| Formula | Symmetry | System | Theory | Result |
|---|---|---|---|---|
| Li4NpO5 | I4/m | - | GGA-PBEsol | maximum local spin moment 0.907 μ_B |
| V₃ScO₆ | R3, #146 | - | GGA-PBEsol | average DOS within approximately ±0.4 eV of the Fermi level 0.639 states/eV per atom; spin polarization near the Fermi level 80.19 %; maximum local spin moment 1.866 μ_B; energy relative to the composition-weighted average of V₂O₃ and Sc₂O₃ in their R-3c forms 70.79 meV atom⁻¹ |
| Al₄In₂P₅As | P3m1, #156 | - | BEEF-vdW | elastic constant C13 34.00 GPa; elastic constant C33 152.1 GPa; elastic constant C44 32.15 GPa; polycrystalline Poisson's ratio ν (Hill average) 0.266; HV (empirical estimate) 5.941 GPa |
| D0c AlPt₃ | - | Pd-on-Al substitution, Pd doping level: 25% | r2SCAN+SOC | average DOS within approximately ±0.4 eV of the Fermi level 0.822 states/eV per atom |